Simulation summary

Calculations on the (110) face of chalcopyrite Ga$_{0.5}$Al$_{0.5}$As (d$_{slab}$ = 14.0 Å) with WC (remark: doubtful: it includes the strain energy of another functional's geometry) yield a surface energy of 0.8 J/m².
With WC, we obtain for the (100) surface of BPSe4 (space group I-4) (8.4 Å film) (remark: doubtful: it includes the strain energy of another functional's geometry) a surface energy of 0.5 J/m².
Calculations on the (10$\bar{1}$0) face of ordered W$_{0.625}$Mo$_{0.375}$ (space group No. 155) (d$_{slab}$ = 10.2 Å) with optB88-vdW (remark: doubtful: it includes the strain energy of another functional's geometry) yield a surface energy of 3.6 J/m².
With r2SCAN+D3(BJ), we obtain for the (10-10) surface of Pd5Zn (space group P-62m) (8.2 Å film) a surface energy of 2.3 J/m².
Calculations on the (110) face of Sc$_4$Zr$_5$ (space group No. 139) (d$_{slab}$ = 6.7 Å) with hybrid DFT (HSE06) (remark: doubtful: it includes the strain energy of another functional's geometry) yield a surface energy of 1.2 J/m².
Calculations on the (110) face of NbMo$_2$ (space group No. 139) (d$_{slab}$ = 11.2 Å) with hybrid DFT (HSE06) (remark: doubtful: it includes the strain energy of another functional's geometry) yield a surface energy of 3.1 J/m².
Calculations on the (010) face of Cu$_2$CdSiSe$_3$Te (space group No. 8) (d$_{slab}$ = 8.2 Å) with SOGGA yield a surface energy of 0.5 J/m².
With hybrid DFT (HSE06), we obtain for the (110) face of BaMg$_3$ (space group No. 225) (d$_{slab}$ = 11.0 Å) (remark: doubtful: it includes the strain energy of another functional's geometry) a surface energy of 0.5 J/m².
With BLYP+D3, we obtain for the (010) face of K$_2$CdSbH (space group No. 11) (d$_{slab}$ = 7.2 Å) (remark: doubtful: it includes the strain energy of another functional's geometry) a surface energy of 0.5 J/m².
With DFT (LDA), we obtain for the (10$\bar{1}$0) face of SrCa$_2$O$_3$ (space group No. 164) (d$_{slab}$ = 6.0 Å) a surface energy of 2.2 J/m².
With DFT (r2SCAN), we obtain for the (001) surface of Mg2IrZn2 (space group C2/c) (13.2 Å film) a surface energy of 1.2 J/m².
Calculations on a (100)-oriented surface of Cd3SSeTe (space group Imm2) (film 4.4 angstroms in thickness) with MACE-MPA-0 (machine-learned potential) yield a surface energy of 0.2 J/m².
With HISS, we obtain for the (100) face of CaNi$_2$Ga$_2$ (space group No. 129) (d$_{slab}$ = 4.1 Å) (remark: doubtful: it includes the strain energy of another functional's geometry) a surface energy of 1.0 J/m².
Calculations on the (010) surface of Ca2SnSe4 (space group Pbam) (17.5 Å film) with hybrid DFT (HSE06) yield a surface energy of 0.6 J/m².
With PET-MAD-S 1.6 (machine-learned potential), we obtain for the (11$\bar{2}$0) face of CaPtGa (space group No. 187) (d$_{slab}$ = 10.7 Å) a surface energy of 1.1 J/m².
With DFT-PBEsol, we obtain for the (100) face of Ga$_2$AlP$_3$ (space group No. 5) (d$_{slab}$ = 11.6 Å) a surface energy of 1.0 J/m².
Calculations on the (11$\bar{2}$0) face of ordered Mg$_{0.5}$Hg$_{0.5}$I (space group No. 166) (d$_{slab}$ = 6.1 Å) with hybrid DFT (HSE06) yield a surface energy of 0.1 J/m².
With DFT (LDA), we obtain for the (0001) face of Mg$_4$PdZn$_2$ (space group No. 166) (d$_{slab}$ = 14.4 Å) (remark: doubtful: it includes the strain energy of another functional's geometry) a surface energy of 0.8 J/m².
Calculations on the (010) face of LaY$_3$S$_6$ (space group No. 11) (d$_{slab}$ = 7.9 Å) with hybrid DFT (HSE06) yield a surface energy of 0.8 J/m².
Calculations on the (010) face of Be$_2$ZnTe$_3$ (space group No. 9) (d$_{slab}$ = 12.2 Å) with r2SCAN+rVV10 yield a surface energy of 0.5 J/m².
Calculations on the (001) surface of CrPdAs (space group Pnma) (3.8 Å film) with DFT-PBEsol yield a surface energy of 1.4 J/m².
With PET-OMAD-S (machine-learned potential), we obtain for the (010) face of ZrPtGe (space group No. 62) (d$_{slab}$ = 4.0 Å) a surface energy of 1.9 J/m².
Calculations on the (110) face of ordered Zr$_{0.5}$Ti$_{0.5}$Fe (space group No. 123) (d$_{slab}$ = 10.7 Å) with DFT (r2SCAN) (remark: doubtful) yield a surface energy of 1.8 J/m².
With PET-OMAD-S (machine-learned potential), we obtain for the (010) face of RuB (space group No. 71) (d$_{slab}$ = 7.4 Å) a surface energy of 3.4 J/m².
Calculations on the (10-10) surface of TaTi2C3 (space group P-3m1) (10.7 Å film) with optB88-vdW (remark: doubtful: it includes the strain energy of another functional's geometry) yield a surface energy of 4.0 J/m².
Calculations on the (100) face of LaIrGeN (space group No. 129) (d$_{slab}$ = 6.0 Å) with hybrid DFT (HSE06) (remark: doubtful: it includes the strain energy of another functional's geometry) yield a surface energy of 1.5 J/m².
With MACE-MPA-0 (machine-learned potential), we obtain for the (0001) face of Sc$_6$Sn$_2$O (space group No. 164) (d$_{slab}$ = 10.2 Å) a surface energy of 1.1 J/m².
Calculations on the (010) face of BaZn$_2$Sb$_2$ (space group No. 62) (d$_{slab}$ = 4.5 Å) with PET-OMAD-S (machine-learned potential) yield a surface energy of 0.5 J/m².
With DFT (r2SCAN), we obtain for the (100) face of RuNiGeSi (space group No. 4) (d$_{slab}$ = 4.6 Å) a surface energy of 2.0 J/m².
With hybrid DFT (HSE06), we obtain for the (100) face of LiBaGaP$_2$ (space group No. 12) (d$_{slab}$ = 16.2 Å) a surface energy of 0.9 J/m².
Calculations on the (010) surface of Bi2InS4Cl (space group C2/m) (9.7 Å film) with DFT (r2SCAN) yield a surface energy of 0.5 J/m².
With DFT (LDA), we obtain for the (010) face of La$_5$YAs$_6$ (space group No. 12) (d$_{slab}$ = 12.8 Å) (remark: doubtful: it includes the strain energy of another functional's geometry) a surface energy of 1.3 J/m².